Task: estimate the r2SCAN+D3(BJ) result for C₆H₆S₆ (P2₁/c) (remark: doubtful).
Answer: hole mass (harmonic mean over directions) 3.476 m_e

Task: estimate the DFT-LDA result for Ni₈SbP₂ (C2/m) (remark: doubtful: it includes the strain energy of another functional's geometry).
Answer: energy of formation -0.4 eV/atom

Task: estimate the PET-MAD-S 1.6 (machine-learned potential) result for Pt7Pd (Fm-3m) (+2.25% biaxial strain in the (001) plane).
Answer: volume 15 Å³/atom

Q: What does GGA-PBEsol give for TaCo8 (I4/mmm) (spins ferromagnetic)?
A: The energy of formation is 0.0 eV/atom.